Computed values

ZrCo2Zn in #225; r²SCAN; lowest optical phonon at the zone centre (negative if imaginary): 203.8 cm⁻¹
MgZr3Pt2PdAl2 in #38; WC; density of states within about 0.2 eV of the Fermi level: 0.525 states/eV per atom